Calculated properties

## Mo$_4$Ti$_{10}$Hf$_2$N$_{15}$ [I4/mmm]
r2SCAN results
ΔE$_f$: -1.55 eV per atom